Computed values

Formula & Symmetry & Case & Functional & Remark & Result \\
\hline
barium palladium germanide (BaPdGe2) & R-3m, #166 & - & HSE03+SOC & - & density of states N(E) averaged over approximately E_F ± 0.2 eV 0.317 states/eV per atom; Fermi velocity averaged over the Fermi surface 6.234 10⁵ m/s \\
iron arsenide (Fe3As) & P6_3/mmc, #194 & (10-10) face, 8.7 Å film & HSE06 hybrid DFT & - & density of states N(E) averaged over approximately E_F ± 0.2 eV 0.259 states/eV per atom; spin polarisation near the Fermi level -21.36 %; maximum spin magnetic moment on a single atom 3.075 μB \\
intermetallic Ag8Cu & P-31m, #162 & (0001) face, 6.9 Å film & r2SCAN meta-GGA & doubtful & density of states N(E) averaged over approximately E_F ± 0.2 eV 0.258 states/eV per atom \\
intermetallic ScAgZn2 & Fm-3m, #225 & (110) face, 9.0 Å film & r2SCAN+SOC & - & density of states N(E) averaged over approximately E_F ± 0.2 eV 0.372 states/eV per atom \\
titanium cobalt silicide (Ti2Co3Si) & P6_3/mmc, #194 & (10-10) face, 4.1 Å film & DFT (PBEsol) & - & density of states N(E) averaged over approximately E_F ± 0.2 eV 1.097 states/eV per atom \\
intermetallic La2IrPd & P4/mmm, #123 & (110) face, 5.0 Å film & HSE06 hybrid DFT & doubtful & density of states N(E) averaged over approximately E_F ± 0.2 eV 0.447 states/eV per atom \\
intermetallic Sr4RhAg2 & - & (110)-oriented film, about 13 Å thick (on the ordered crystal's own axes), with Ba for the outermost Sr & BEEF-vdW & - & density of states N(E) averaged over approximately E_F ± 0.2 eV 0.694 states/eV per atom \\
In5P3As2 & R-3m & (11-20) surface, 7.8 Å film & BEEF-vdW & doubtful & density of states N(E) averaged over approximately E_F ± 0.2 eV 0.378 states/eV per atom \\
intermetallic TaIr3 & R-3m, #166 & (0001) face, 4.5 Å film & rev-vdW-DF2 & - & density of states N(E) averaged over approximately E_F ± 0.2 eV 1.251 states/eV per atom \\
intermetallic Nb3Au2 & I4/mmm, #139 & (110) face, 7.2 Å film & vdW-DF2 & - & density of states N(E) averaged over approximately E_F ± 0.2 eV 0.844 states/eV per atom \\
intermetallic Ca4Ag2InGa & R-3m, #166 & - & HSE06 hybrid DFT & - & density of states N(E) averaged over approximately E_F ± 0.2 eV 0.520 states/eV per atom \\
barium gold germanide (BaAu3Ge) & I4mm, #107 & (100) face, 9.5 Å film & AM05 & - & density of states N(E) averaged over approximately E_F ± 0.2 eV 0.457 states/eV per atom \\
yttrium manganese nickel germanide (YMnNiGe2) & I-4m2, #119 & - & DFT (PBEsol) & - & density of states N(E) averaged over approximately E_F ± 0.2 eV 0.847 states/eV per atom; spin polarisation near the Fermi level -2.66 %; Voigt–Reuss–Hill shear modulus 52.91 GPa; VRH Young's modulus 136.4 GPa; elastic constant C11 170.0 GPa; elastic constant C12 54.97 GPa \\
intermetallic MgYPdAg & F-43m, #216 & (110) face, 7.2 Å film & v2-sregTM & doubtful & density of states N(E) averaged over approximately E_F ± 0.2 eV 0.653 states/eV per atom \\
intermetallic U2W & I4/mmm, #139 & (100) face, 8.5 Å film & r2SCAN meta-GGA & - & density of states N(E) averaged over approximately E_F ± 0.2 eV 1.976 states/eV per atom \\
B11 TiAg & P4/nmm & (101) surface, 8.1 Å film & rMS-RPBEl & doubtful & density of states N(E) averaged over approximately E_F ± 0.2 eV 0.840 states/eV per atom \\
tungsten molybdenum germanide (WMoGe4) & P4/mmm, #123 & (110) face, 4.7 Å film & DFT (PBEsol) & - & density of states N(E) averaged over approximately E_F ± 0.2 eV 0.717 states/eV per atom \\
Hf2Zr2S5Te3 & Pm, #6 & nanosheet, 2 layers & SCAN+rVV10 & - & density of states N(E) averaged over approximately E_F ± 0.2 eV 0.092 states/eV per atom \\
Y3As2Bi & P-3m1, #164 & - & WC & - & density of states N(E) averaged over approximately E_F ± 0.2 eV 0.203 states/eV per atom \\
intermetallic Ca2Rh2Zn & C2/c, #15 & (100) face, 14.1 Å film & vdW-DF3-opt2 & - & density of states N(E) averaged over approximately E_F ± 0.2 eV 0.551 states/eV per atom \\
terbium iridium silicide (TbIr2Si2) & I4/mmm, #139 & (100) face, 6.1 Å film & DFT (PBEsol) & - & density of states N(E) averaged over approximately E_F ± 0.2 eV 1.833 states/eV per atom; spin polarisation near the Fermi level -71.59 %; maximum spin magnetic moment on a single atom 5.883 μB \\
barium silicide (BaSi2) & C2/m, #12 & (010) face, 6.3 Å film & MS1 & - & density of states N(E) averaged over approximately E_F ± 0.2 eV 0.172 states/eV per atom \\
intermetallic Sc4Zr5 & I4/mmm, #139 & (110) face, 13.5 Å film & r2SCAN+D3(BJ)+SOC & - & density of states N(E) averaged over approximately E_F ± 0.2 eV 1.410 states/eV per atom \\
Ti2RuSi2 & P4/mbm & (100) surface, 12.3 Å film & N12 & - & density of states N(E) averaged over approximately E_F ± 0.2 eV 0.724 states/eV per atom \\